DFT results

Crystal	Space group	Method	Result
Pt₃Ga	I4/mcm, no. 140	r2SCAN	elastic stiffness constant C11 335 GPa; elastic stiffness constant C12 157 GPa; elastic stiffness constant C13 202 GPa; elastic stiffness constant C33 311 GPa; elastic stiffness constant C44 79.0 GPa; elastic stiffness constant C66 37.0 GPa
Mn3FeSn2(PO4)6	P1	r2SCAN+U	electron density-of-states effective mass 4.7 m₀; Nc at room temperature 2.6e+20 cm⁻³; splitting between the lowest CB and the next like-spin CB 0.93 eV; energy distance to the bottom of the conduction band of opposite spin 1.35 eV; mh 3.5 m₀; valence band DOS mass 2.4 m₀